DFT-r2SCAN run on underdense amorphous InGaZnO4 of density 5.24 g/cm³, 11 O atoms (those within 4 Å of the defect) at interstitial H (charge -1; as H on metal; nearest metals In at 1.8 Å, In at 2.8 Å, Ga at 3.0 Å, Zn at 3.2 Å and In at 3.3 Å) (remark: not checked against measurements; a learned potential made the glass; usually not the lowest form at this charge; includes a lasting rearrangement of the glass; without the cell's charged background, about 0.2 eV higher per unit of positive charge) finished: mean initial-state chemical shift in O 1s binding energy with respect to the same sites in the defect-free host = -0.04 eV